DFT results

When orthorhombic lead chloride(010) (6.7 Å film) is calculated with DFT-LDA, the electron affinity (EA) is 4.57 eV.